DFT results

Crystal; Symmetry; System; Method; Remark; Result
hydrogen interstitial in low-density a-InGaZnO4 with a density of 5.24 g cm⁻³; -; Zn–H configuration (1.76 Å), 2.39 Å between H and the closest O, charge state q = 0; r²SCAN; a learned potential made the glass; Bader charge of H -0.10 e
a-MoO3 with 4.1 OH/nm² (Mo native oxide model); -; "reaction O-H* + HfCl4 → O-HfCl3* + HCl at a full inhibitor layer of aniline (bound by aniline + OH* → C6H6N* + H2O; 2.7 per nm²), cell footprint 1.46 nm², gas pressure set to 10 Pa"; transition-state theory on r2SCAN+rVV10; "not checked against measurements; from a constrained structure, not a true saddle; one patch of a glass that a learned potential made; with estimated vibrations"; "Arrhenius activation energy of the reaction from the adsorbed state (250 °C) 0.44 eV; log10 of the prefactor of the reaction from the adsorbed state in s⁻¹ (250 °C) 13.1; log10 of the rate constant of the reaction from the adsorbed state in s⁻¹ (250 °C) 8.9; log10 of the reaction probability per collision (250 °C) 0.0"
zircon-type ZrSiO4; -; V(O)–H(i), lowest-energy structure taken separately for each charge; HSE; not checked against measurements; "change in formation energy at a hydrostatic volume change of -1.5% (charge -1, Fermi level at the valence band top) -32 meV; change in formation energy at a hydrostatic volume change of +1.5% (charge -1, Fermi level at the valence band top) 12 meV; change in formation energy at -2% biaxial strain in the (001) plane (charge -1, Fermi level at the valence band top) -211 meV; change in formation energy at +2% biaxial strain in the (001) plane (charge -1, Fermi level at the valence band top) 53 meV; change in formation energy at -1% strain under uniaxial stress along [100] in the most favourable orientation (charge -1, Fermi level at the valence band top) -94 meV; change in formation energy at +1% strain under uniaxial stress along [100] in the most favourable orientation (charge -1, Fermi level at the valence band top) -28 meV"
amorphous Al2O3 with 7.2 OH per nm²; -; "reaction Mo(C6H6)2 → Mo(C6H6)* + C6H6 at a full inhibitor layer of acetylacetone (enol) (bound by Hacac + OH* → C5H7O2* + H2O; 3.6 per nm²), less one molecule per cell,, 1.11 nm² cell, gas at 10 Pa"; transition-state theory on rev-vdW-DF2//r2SCAN+rVV10; "not checked against measurements; a lower path may exist; a structure isn't fully relaxed; from a constrained structure, not a true saddle; one patch of a glass that a learned potential made; the constraint may raise the top; the slab has a lower form; the true top may be higher; with estimated vibrations"; "log10 of the net rate per site in s⁻¹, ignoring competing reactions (150 °C) -23.7; log10 of the net rate per site in s⁻¹, ignoring competing reactions (250 °C) -19.0; log10 of the net rate per site in s⁻¹, ignoring competing reactions (350 °C) -15.8"
substitutional Sn atom in the top layer of Pd(100); -; -; rev-vdW-DF2; -; "height of Sn above the clean surface's top atoms 0.14 Å; displacement of Sn from the lattice site 0.14 Å; distance from Sn to the nearest Pd 2.77 Å; Bader charge of Sn 0.71 e; largest displacement of a host atom 0.04 Å"
amorphous indium gallium oxide with an atomic In:Ga ratio of 1:2; -; "O atom (bonded to 2 In and 1 Ga; 3.59 Å from the defect) at interstitial H (charge -1; as H on metal; nearest metals In at 1.8 Å, In at 2.0 Å, Ga at 2.8 Å, In at 3.0 Å and In at 3.6 Å)"; HSE06 on r2SCAN geometries; "such values missed their lab check; a learned potential made the glass; usually not the lowest form at this charge; includes a lasting rearrangement of the glass"; quadrupole coupling C_Q of ¹⁷O 5.18 MHz
reaction Co(tmeda)Cl2* → CoCl2* + tmeda* on Si-terminated CoSi2(111); -; tmeda: tetramethylethylenediamine; optB88-vdW//rev-vdW-DF2; this method puts whole depositions too far uphill; reaction energy (each species adsorbed separately) -0.90 eV
Hf0.5Zr0.5O2 with the monoclinic P21/c structure, Al acceptors on 12.5% of the cation sublattice, O-site vacancies (3.12%) providing charge compensation; -; fully relaxed, single Hf14Zr14Al4O62 SQS; DFT-LDA; -; "mean static permittivity (at fixed strain) 18.0; lowest principal static permittivity (at fixed strain) 15.5; middle principal static permittivity (at fixed strain) 18.8; highest principal static permittivity (at fixed strain) 19.5"
Ca-substituted perovskite SrTiO3 (4 Ca on Sr sites per 8 formula units); -; single quasirandom Pm structure, (001) thin film at a biaxial misfit strain of 0%, pseudocubic lattice parameters a ≤ b; GGA-PBEsol; "not checked against measurements; the perovskite cell's tilts and polarity may come from its cation order; for one orientation of the dopants; omits the quantum motion that keeps real SrTiO3 non-polar; includes local shifts around the defects"; "mean polar displacement of Ti along a 0.131 Å; mean polar displacement of Ti along b 0.055 Å; mean polar displacement of Ti along c 0.000 Å"
Si-site Cl at the (110) twin boundary in NiSi (MnP structure type); -; A = 0.68 nm² per solute; r²SCAN; not checked against measurements; segregation energy from a substitutional site in bulk NiSi (negative if bound) (most stable site) -0.49 eV
Si3H8 adsorbed on (112)-oriented, Si-terminated tetragonal MoSi2 after prior adsorption of 12.1 O atoms/nm²; -; surface cell area 1.24 nm²; rev-vdW-DF2; "this method missed its lab check on clean surfaces; the surface itself rearranges; the layer has a lower arrangement that the search missed; may include a further rebuilding of the surface"; adsorption energy (negative if bound) -0.76 eV
H-covered Si(110); -; band of the bend of SiH bonded to three Si (4 modes per cell) at the reacting site before the step H* + H* → H2(g) (at two bonded surface atoms (Si-H and Si-H)), 1.3 nm² cell; r2SCAN+rVV10; "not checked against measurements; this method's intensities are noisy on Si and Ge, and weak ones by twofold or more"; infrared intensity (per cell, field normal to the surface) 2.4 km/mol
gas-phase DEA pathway of IrCl(CO)2 with IrCl(CO)⁻ as the ionic fragment and CO as the neutral fragment; -; -; CCSD(T)//ωB97X-D3(BJ); not checked against measurements; thermochemical threshold energy at 0 K -0.82 eV
the first transition state in the aqueous cleavage of the Si-N bond of SiH(NH2)2-NHSiH3 (a cluster model of hydrogen-rich nitride or polysilazane) by OH⁻; -; "3 further explicit waters, etchant at 1 mol/L, associative path; at this point: Si-O forms"; ωB97M-V/SMD//B3LYP-D4; -; "Si-N Wiberg bond order (bond to the leaving group) 0.75; intrinsic atomic orbital charge on the central Si 1.49 e; intrinsic atomic orbital charge on the leaving N -1.19 e; Si-O Wiberg bond order (forming bond) 0.16"
gaseous AlMe3(thf); -; name: trimethyl(tetrahydrofuran)aluminium; PBE0-D3(BJ)//ωB97X-D3(BJ); not checked against measurements; "vertical ionization energy 8.46 eV; adiabatic ionization energy 7.52 eV"
NH2/NH-terminated amorphous Si3N4 (4.3 NH2/nm², 4.3 NH/nm²); -; acetylacetone (enol) adsorbed, 1.16 nm² supercell; r2SCAN+rVV10; "not checked against measurements; one patch of a glass that a learned potential made; the slab has a lower form"; molecular adsorption energy (negative if bound) -0.72 eV
In-Ga-Zn oxide (amorphous, 3:2:1 metal atomic ratio); -; "O atom (bonded to 2 In and 2 Ga; 3.22 Å from the defect) at an O vacancy (charge 0; the missing O was bonded to 2 In and 1 Ga; nearest metals In at 1.8 Å, In at 2.3 Å, Ga at 2.6 Å, Ga at 3.0 Å and Ga at 3.3 Å)"; LAK on r2SCAN geometries; "such values missed their lab check; a learned potential made the glass; it may ionize in a larger cell"; quadrupole coupling C_Q of ¹⁷O -2.50 MHz
pair of neutral Be and S atoms in vacuum; -; lowest-energy state found, with respect to the isolated atoms; scalar-relativistic LDA; not checked against measurements; "interaction energy (0.7 Å apart) 71.92 eV; interaction energy (0.8 Å apart) 47.51 eV; interaction energy (0.9 Å apart) 31.60 eV; interaction energy (1 Å apart) 19.82 eV; interaction energy (1.1 Å apart) 11.00 eV; interaction energy (1.2 Å apart) 4.789 eV"
wurtzite ZnO with 50% Mg on the cation sublattice, the Mg atoms filling neighboring basal planes in turn; -; zero stress, Zn24Mg24O48 supercell, homogeneous polarization switching via the layered hexagonal phase; GGA-PBEsol; -; spontaneous polarization (half the charge switched along c) 79.6 μC/cm²
reaction (MeCp)* → cyclo[C(CH2)CHCHCHCH]* + H* on Pt(111); -; -; r2SCAN+rVV10//rev-vdW-DF2; the same calculation in rev-vdW-DF2 missed its lab check; activation barrier from the adsorbed reactant 0.73 eV
dissociative electron attachment to gas-phase PH2 yielding H⁻ and PH; -; -; r2SCAN-D4//ωB97X-D3(BJ); not checked against measurements; thermochemical threshold energy at 0 K 2.57 eV
hexagonal cobalt metal; #194; H hopping between interstitial positions, ferromagnetic phase; r2SCAN on rescaled RPBE geometries; "the same calculation in RPBE missed its lab check on activation energies; this functional tends to overestimate metals' moments"; "migration barrier for diffusion in three dimensions (without zero-point energy) 0.57 eV; migration barrier for diffusion in three dimensions (with zero-point energy from RPBE) 0.60 eV"
H atom transfer from adsorbed W(CH3)2 to the Si-terminated (112) surface of tetragonal WSi2, leaving W(CH2)(CH3)*; -; -; rev-vdW-DF2; this method puts whole depositions too far uphill; reaction energy (each species adsorbed separately) -0.29 eV
reaction Mo(cyclo[CCHCHCHCHCH])(C6H6)* → Mo(C6H6)* + cyclo[CCHCHCHCHCH]* on Mo/N-terminated β-Mo2N(001); -; -; harmonic transition-state theory on rev-vdW-DF2; "this method missed its lab check on barriers; a much lower path may exist"; "log10 of the forward rate constant in s⁻¹ (200 °C) -6.1; log10 of the forward rate constant in s⁻¹ (300 °C) -2.8; log10 of the forward rate constant in s⁻¹ (400 °C) -0.5; log10 of the backward rate constant in s⁻¹ (300 °C, per site at unit coverages) 2.9"
4H-carborundum; -; B(Si)–C(i), 4H polytype, charge +1, Cs symmetry, local vibrational mode: the highest of 5, shared by the defect's B and C; PBEsol at r2SCAN's lattice; -; harmonic wavenumber 1354 cm-1
In-Ga-Zn oxide (amorphous, 1:1:4 metal atomic ratio); -; "Ga atom (neighbours O at 1.82, 1.84 and 1.92 Å; nearest metal Zn at 2.62 Å; 2.21 Å from the defect) with the most spin in its sphere at an O vacancy holding one H (charge 0; as H on metal; the missing O was bonded to 2 Ga and 2 Zn; nearest metals Zn at 1.4 Å, Ga at 1.9 Å, Ga at 2.3 Å, Zn at 2.6 Å and Zn at 3.0 Å)"; LAK on r2SCAN geometries; "a learned potential made the glass; this form is never the stable one in HSE06"; "net s spin on the atom (in its PAW sphere) 0.065 electrons; net p spin on the atom (in its PAW sphere) 0.088 electrons; net d spin on the atom (in its PAW sphere) 0.013 electrons"
(111) surface of TiN with a full oxygen overlayer where the next nitrogen layer would lie and hydrogen on every third oxygen atom; -; "C atom (in C4HF5, which has no bond to the surface; bonded to 2 C and F) of reacted hexafluorobutadiene (split into C4HF5 (with H from the slab, with no bond to the surface) and HF (with H from the slab, with no bond to the surface)), at a coverage of 1.08/nm²"; PBEsol ΔSCF on r2SCAN+rVV10 geometries; "its lab check passed, but had no case like this; an idealized termination; other products may be lower; a charge-transfer final state, so the main line may lie higher"; core-level C 1s binding energy (from the Fermi level, calibrated to one measured line) 287.23 eV
Mn at the (10-11)[1-210] symmetric tilt grain boundary in hcp Ru; -; replacing Ru, 2.53 solute atoms per nm²; r2SCAN + Landauer transport; "this method missed its lab check on pure metals' clean boundaries; the functionals differ widely on the added resistance; what a magnetic solute adds depends strongly on the functional; the functionals differ on the solute's moment; may not be converged"; "specific resistance of one spin channel alone (spin up) 0.775 fΩ m²; specific resistance of one spin channel alone (spin down) 0.988 fΩ m²"
SiH4* -> SiH3* + H* on PtSi(011) with Si termination, in the b < a < c setting; -; -; harmonic transition-state theory on optB88-vdW//rev-vdW-DF2; the same calculation in rev-vdW-DF2 missed its lab check on barriers; "log10 of the forward rate constant in s⁻¹ (200 °C) 6.7; log10 of the forward rate constant in s⁻¹ (300 °C) 7.6; log10 of the forward rate constant in s⁻¹ (400 °C) 8.1; log10 of the backward rate constant in s⁻¹ (300 °C, per site at unit coverages) -2.1; log10 of the reaction probability per collision from the gas (300 °C) -3.9"
clean W(110) vs. a-Si3N4 bearing 4.3 NH2/nm² and 4.3 NH/nm²; -; "initial uptake of MoCl5 after the inhibitor 1,3-dimethylimidazol-2-ylidene (100 Pa; a layer with a one-molecule gap in each cell wherever it stays), precursor partial pressure 10 Pa"; transition-state theory on r2SCAN+rVV10 (no better than guessing on published processes); "this method missed its lab check on sticking probabilities; first steps on ideal surfaces, not a film's selectivity; one patch of a glass that a learned potential made; the slab has a lower form; this approach missed its lab check on selectivity; uptake on Si3N4 may be too high; uptake on W(110) may be too high"; "log10 of the uptake rate on W(110) over that on Si3N4 (250 °C) 0.0; log10 of the uptake rate on W(110) over that on Si3N4 (400 °C) 0.1; log10 of the uptake rate on W(110) over that on Si3N4 (550 °C) 0.5"
gas-phase dissociative ionization e⁻ + InMe(NH3) → InMe + NH3⁺ + 2 e⁻; -; -; CCSD(T)//ωB97X-D3(BJ); not checked against measurements; thermochemical threshold energy at 0 K 10.44 eV
gas-phase reaction AlCl2(NiPr2) → AlHCl2 + iPrN=CMe2; -; -; PBE0-D3(BJ); "not checked against measurements; the saddle lies below the separated products"; "activation enthalpy at 298 K (one step) 116.1 kJ/mol; activation entropy at 298 K and 1 bar (one step) -6 J/(mol K)"